DFT results

formula; space group; system; functional; adsorption energy of HCOO by HSE06 [eV]
SrAgSn3; I4mm; (112) surface; the study of adsorption in HSE06 (starting from r²SCAN+rVV10's structures); -1.70